[rev-vdW-DF2] N* on Al/Rh-terminated RhAl(110), N coverage 5.3 atoms/nm² (4 per cell), most weakly bound adatom at its most stable site, the rest staying adsorbed (remark: metastable, as a structure with two adatoms bonded lies lower): maximum displacement d_max of any host atom in response to all N in the supercell = 0.58 angstrom, host-lattice strain energy per cell due to all N atoms = 1.44 eV
[PBEsol ΔSCF on r2SCAN geometries] β-Ga2O3 [C2/m], In on Ga's site next to Zr on Ga's site, charge +1, on the Ga site with 6 O at 1.94 to 2.07 Å, atom: O with 2 Ga at 1.88 to 2.12 Å, 1 Zr at 2.13 Å and 1 In at 2.23 Å, 2.1 Å from the defect (remark: such values missed their lab check): O 1s XPS chemical shift vs. the equivalent site in the defect-free crystal = 0.31 eV, O 1s core-level binding energy shift relative to the average over O sites in the perfect crystal = 0.42 eV
[DFT-r2SCAN] indium gallium oxide (amorphous, 1 In per 1 Ga), O atom (bonded to 3 In and 1 Ga at 1.87 to 2.31 Å), non-defective cell, melt-quench realization 7 (remark: such values missed their lab check; a learned potential made the glass): NQCC C_Q for ¹⁷O = 2.02 MHz, asymmetry parameter η of the electric field gradient tensor = 0.54
[r2SCAN on HSE06 geometries] monoclinic HfO2, defect pair of a S substitutional on O and a Mg substitutional on Hf, charge -1, spin 1/2, on the O site with 3 Hf at a mean 2.08 Å, about C1 symmetry, nucleus: O with 2 Hf at 2.05 Å, 1 Mg at 2.21 Å and 1 S at 2.31 Å, 2.31 Å from the atom with the most spin (remark: this charge is never the stable one; in a test radical the isotropic part was over 25% off the all-electron value): ¹⁷O hyperfine coupling (Axx + Ayy + Azz)/3 = -88.7 MHz, electron–nuclear dipolar coupling constant T for ¹⁷O (A∥ = A_iso + 2T) = -53.8 MHz
[rev-vdW-DF2] SiF3N(CH3)2 adsorbed on Co/Si-terminated CoSi2(110) (remark: this method missed its lab check on binding energies): G_ads (harmonic), 10 Pa, 200 °C = 0.80 eV, G_ads (harmonic), 10 Pa, 300 °C = 1.08 eV, G_ads (harmonic), 10 Pa, 400 °C = 1.35 eV
[DFT-HSE06] ordered Hf0.5Zr0.5O2 [Pc], defect pair of a W substitutional on Hf and an Al substitutional on Hf, spin-3/2 center of approximate C1 symmetry in the -2 charge state, polar o-phase, Hf and Zr ordered on alternate (001) planes: total aluminum spin population = 0.00 electrons, total hafnium spin population = 0.03 electrons, total oxygen spin population = 0.63 electrons, total tungsten spin population = 2.21 electrons, total zirconium spin population = 0.12 electrons
[r2SCAN+rVV10] Hf(NEtMe)4 adsorbed on bare GaN(10-10), adsorbed as the whole molecule, 0.55 per square nanometre (remark: not checked against measurements; partly dissociated, with a bond stretched by over 18%): binding energy to the surface (negative if bound) = -4.58 eV
[r2SCAN with HSE06 band edges] rutile TiO2, Mg substitutional on Ti (remark: the host's gap is unsure; the carriers probably lie mostly on the host's atoms): (-2/0) level relative to the valence band maximum = 0.29 eV
[r2SCAN on HSE06 geometries] α-quartz SiO2, defect pair of Li in an interstitial position and a Ga substitutional on Si, charge -1, spin 1/2, about C1 symmetry, nucleus: Si with 4 O at 1.58 to 1.64 Å, 3.39 Å from the atom with the most spin (remark: this charge is never the stable one; the isotropic part lacks core polarization): Fermi-contact hyperfine coupling a for silicon-29 = -15.3 MHz, ²⁹Si anisotropic HFCC A_aniso (A∥ = A_iso + 2A_aniso) = -0.52 MHz
[DFT-r2SCAN] Y/F co-substituted polar orthorhombic Hf0.5Zr0.5O2, Y at 3.12% of the cation sublattice and F at 1.56% of the anion sublattice, stress-free cell, one SQS of composition Zr16Hf15YO63F, uniform +P to -P reversal, polar ↔ spacer layers (remark: not checked against measurements): ΔE(reversed − initial), same dopant site occupancy = 15.4 meV per formula unit, Ps along c (ΔP/2) = 50.4 μC/cm²
[harmonic transition-state theory on r2SCAN+rVV10//rev-vdW-DF2] reaction Mo(CH2CHCH2)Cp(CO)2* → Mo(CH2CHCH2)Cp(CO)* + CO* on Mo(321) precovered with 10.8 O per nm², surface cell area 1.67 nm² (remark: the same calculation in rev-vdW-DF2 missed its lab check on clean surfaces' barriers; an adsorbed state may be short-lived; it may split as it lands; the barrier may be far too high, as the path may not begin at the reactant's lowest pose; the saddle has no imaginary mode on a rigid slab; may be too fast, as any rise to the separated fragments isn't counted): log₁₀ of the forward rate constant kf (s⁻¹) at 200 °C = -0.6, log₁₀ of the forward rate constant kf (s⁻¹) at 300 °C = 1.2, log₁₀ of the forward rate constant kf (s⁻¹) at 400 °C = 2.5
[ωB97M-V//r2SCAN+rVV10] ScF3 (bulk) [Pm-3m], etch reaction ScF3(s) + en(g) → ScF3(en)(g) (en = ethylenediamine) (remark: only r2SCAN+rVV10 has a lab check's verdict): total reaction energy per atom removed = 1.61 eV
[DFT-HSE06] α-Al2O3 [R-3c], Rh on Al's site, charge -1, spin 1/2, about C1 symmetry, nucleus: Al with 6 O at 1.82 to 2.03 Å, 2.76 Å from the atom with the most spin: aluminum-27 nuclear quadrupole coupling eQV_zz/h = -1.91 MHz, ηQ = 0.47, net spin within the atom's Voronoi cell = -0.002 electrons, integrated s spin density inside the atomic PAW sphere = -0.001 electrons, Np↑ − Np↓ in the atom's PAW sphere = -0.001 electrons
[transition-state theory on HSE06-D3(BJ)//r2SCAN+rVV10] clean AlAs(001)-c(4×4)β, reaction PH3(g) → PH2* + H* (dissociative adsorption) at the two atoms of one dimer (bare As and bare As), the dimer sits at the centre of its block, 1.28 nm² lateral cell (remark: r2SCAN+rVV10 missed its lab check on barriers): log10 of the reaction rate per free site (s⁻¹) from the gas phase at 1 Torr and 400 °C = -8.8, log10 of the reaction rate per free site (s⁻¹) from the gas phase at 1 Torr and 550 °C = -6.6, log10 of the reaction rate per free site (s⁻¹) from the gas phase at 1 Torr and 700 °C = -5.0, log10 of the rate constant (s⁻¹) for reaction from the adsorbed state at 400 °C = -2.0, log10 of the rate constant (s⁻¹) for reaction from the adsorbed state at 550 °C = 0.5, log10 of the rate constant (s⁻¹) for reaction from the adsorbed state at 700 °C = 2.3
[DD-PBE0 on HSE06 geometries] cubic In2O3, defect pair of a Zn substitutional on In and a Ga substitutional on In, charge 0, spin 1/2, on the In site with 6 O at a mean 2.18 Å and the In site with 6 O at a mean 2.19 Å, about C1 symmetry, nucleus: Zn with 5 O at 2.00 to 2.30 Å, part of the defect, 2.66 Å from the atom with the most spin (remark: a lower, rearranged state exists): zinc-67 nuclear quadrupole coupling constant (NQCC) = -17.2 MHz, net spin within the atom's Voronoi cell = 0.001 electrons
[DFT-HSE06] zinc-blende SiGe [F-43m], interstitial Co, an ordered alloy, charge 0, spin 3/2, about Td symmetry, nucleus: Si with 4 Ge at 2.41 to 2.44 Å and 1 Co at 2.44 Å, 2.44 Å from the atom with the most spin, mean of 4 alike (remark: the isotropic part lacks core polarization): Fermi-contact hyperfine coupling a for silicon-29 = -11.0 MHz, ²⁹Si anisotropic HFCC A_aniso (A∥ = A_iso + 2A_aniso) = 0.36 MHz
[RPBE] NbP [I41md], NbAs structure, sheared on the (001) plane in the [110] direction, all other stresses zero (remark: not checked against measurements): engineering shear strain at peak shear stress = 21 %
[HSE06 on r2SCAN geometries] indium zinc oxide (amorphous, 1 In per 2 Zn), Zn atom (bonded to 5 O at 1.98 to 2.19 Å), non-defective cell, melt-quench realization 3 (remark: such values missed their lab check; a learned potential made the glass): zinc-67 quadrupolar coupling C_Q = -7.1 MHz
[r2SCAN with HSE06 band edges] ordered Mg0.5Zn0.5O [Pmc21], Ta in an interstitial position, atomically ordered alloy, growth limit most favourable to defect formation, tantalum chemical potential of -3.13 eV measured from the element (remark: a lower state may be missing; the host itself is unstable; the chemical potentials are unsure; not checked against measurements): formation energy at the VBM for charge state +1 = 4.64 eV
[DD-r2SCAN] zinc-blende GaSb [F-43m], Ni on Ga's site, net spin 2 μB at charge -1 and 1 μB at charge -2 (remark: such values missed their lab check): full width at half maximum of the emission band at 0 K for hole capture at charge -2 = 0.08 eV
[DD-PBE0 on HSE06 geometries] MgO [Fm-3m], B on Mg's site next to Na on Mg's site, charge +1, spin 1/2, about C1 symmetry, nucleus: Mg with 6 O at 2.02 to 2.15 Å, 2.02 Å from the atom with the most spin (remark: the isotropic part lacks core polarization): ²⁵Mg Fermi contact term a_iso = 3.55 MHz, anisotropic ²⁵Mg hyperfine coupling constant b (A∥ = a + 2b) = -0.45 MHz
[harmonic transition-state theory on RPBE//rev-vdW-DF2] conversion of adsorbed N2H4 to adsorbed NH2NH plus adsorbed hydrogen on Rh(111) covered beforehand by 1.3 hfac per nm², 1.57 nm² cell, hfac: hexafluoroacetylacetonate: log₁₀ of the forward rate constant kf (s⁻¹) at 200 °C = 3.2, log₁₀ of the forward rate constant kf (s⁻¹) at 300 °C = 4.9, log₁₀ of the forward rate constant kf (s⁻¹) at 400 °C = 6.2, log₁₀(k_−1/s⁻¹), reverse step, per site with θ = 1 for each reacting adsorbate, T = 300 °C = 2.6
[r2SCAN+rVV10] otherwise clean GaAs(001)-β2(2×4), reaction AsH3(g) + Cl* → AsH2* + HCl(g) (exchange with a surface group; the molecule's H atom bonds to the surface group's Cl atom, and the rest of the molecule stays on the surface) at a surface Ga atom at the trench's edge, a neighbouring As bears H, 2.55 nm² cell: ZPE correction to the activation barrier, relative to the adsorbed state = -0.06 eV, zero-point vibrational contribution to the energy of the activated complex, relative to the separated reactants = 0.00 eV, zero-point energy correction to the adsorption energy before reaction = 0.06 eV, ΔE_ZPE of the overall reaction, from separated reactants to separated products = -0.02 eV
[DFT-HSE06] wurtzite AlN [P63mc], B on Al's site next to Sc on Al's site, charge +1, spin 1/2, about Cs symmetry, nucleus: N with 1 B at 1.48 Å, 2 Al at 1.93 Å and 1 Sc at 2.12 Å, 3.25 Å from the atom with the most spin: ¹⁴N Fermi contact hyperfine constant = 1.47 MHz, ¹⁴N anisotropic hyperfine constant b (A∥ = a + 2b) = 1.31 MHz, ¹⁴N nuclear quadrupole coupling constant = 1.05 MHz, ηQ = 0.20, net spin within the atom's Voronoi cell = 0.022 electrons, integrated s spin density inside the atomic PAW sphere = 0.001 electrons
[RPBE ΔSCF on r2SCAN+rVV10 geometries] adsorbate-free Cu (111) facet, C atom (in C8H8O2Ru; bonded to H, 2 C and Ru; one of 4 alike) of reacted tricarbonyl(1,3-cyclohexadiene)ruthenium (split into C8H8O2Ru (on Cu) and CO (on Cu)), adsorbed at an areal density of 1.14/nm² (remark: not checked against measurements; other products may be lower): core-level C 1s binding-energy shift (relative to C bonded to H, 2 C and Ru in gaseous Ru(chd)(CO)3, a mean over 4 such atoms, after adding the adsorbate-free surface's work function) = -1.87 eV
[DFT-r2SCAN] extra Mg atom in borophosphosilicate glass with 3 B and 2 P per 14 Si, charge state +1, averaged over the lowest-energy site in each cell (remark: this method missed its lab check; the glass is a bond-switching model; charge or spin leaves the guest in some cells; an electronic state is unsure): shortest interatomic distance from Mg = 1.89 angstrom
[r2SCAN with half a core hole] amorphous multicomponent oxide with In, Ga and Zn cations in a mole ratio of 1:1:2, O atom (neighbours Ga at 1.84 Å (which has 4 O), Ga at 1.88 Å (4 O), Zn at 2.06 Å (4 O), Zn at 2.44 Å (4 O)), defect-free, melt-quenched sample 5, broadened by 1 eV, energy scale aligned to the experimental peak of ZnO (remark: such values missed their lab check; a learned potential made the glass): O K-edge absorption onset at a cross section of 0.25 Mb = 533.12 eV, O K-edge XAS intensity-weighted average energy (IWAE, 528–548 eV) = 538.90 eV, photon energy of the 1st of 3 absorption maxima at the oxygen K edge = 535.4 eV, energy of the 2nd of 3 peaks in the O K-edge XANES = 537.1 eV, energy of the 3rd of 3 peaks in the O K-edge XAS spectrum = 546.1 eV
[r2SCAN+rVV10] initially bare diamond(100), with symmetric dimers (2×1), after adsorbing 4.0 HF per nm², 1.01 nm² surface cell (remark: r2SCAN+rVV10's magnetism here may be an artefact; this method missed its lab check on level shifts): VBM of the upper half of the slab vs. vacuum = -6.35 eV, local LUMO energy in the slab's upper half (vacuum level as zero) = -3.83 eV
[DFT-r2SCAN] palladium at the coincidence-lattice interface of rhodium (111) with the oxygen-terminated (0001) face of α-quartz SiO2, on the most open Rh position, 1 solute per 0.81 nm², 13:4 surface-cell ratio, 13.9° in-plane rotation, SiO2 under -1.5% and -1.5% strain (remark: not checked against measurements; an idealized interface, with no sites tried inside the SiO2): solute segregation energy, referenced to a substitutional site in bulk Rh (negative values favour segregation) = -0.53 eV
[DFT-HSE06] tungsten on the zinc site with added hydrogen near the interface of a-HfO2 on a-InGaZn4O7, 0.3 Å deep in a-HfO2, measured from interface 1 (remark: one site in one model; one charge is only metastable; the glass itself may hold the carrier; includes a wider rearrangement of the stack; this method missed its lab check): (+3/+2) charge transition level above the VBM of amorphous InGaZn4O7 = 3.29 eV
[RPBE] Zr at the symmetric [1-210] tilt grain boundary with (10-13) boundary plane in hcp Ru, solute coverage of one atom per 0.67 nm² (remark: only its sign in r2SCAN was checked against measurements): ΔW_sep per solute atom (Rice-Wang), solute at the most stable site of either fracture surface, negative for embrittlement = -0.50 eV
[optB88-vdW//rev-vdW-DF2] reaction Cu(hfac)(vtms)* → Cu(vtms)* + hfac* on Al-terminated θ-CuAl2(001) precovered with 13.7 H per nm², 1.83 nm² cell, hfac: hexafluoroacetylacetonate, vtms: vinyltrimethylsilane, SiC5H12 (remark: the same calculation in rev-vdW-DF2 missed its lab check on clean surfaces' barriers; the surface itself rearranges; the layer rearranges into a higher form than its reference, and a lower one may exist; may include a further rebuilding of the surface): transition-state energy relative to the gas-phase reactant = -3.11 eV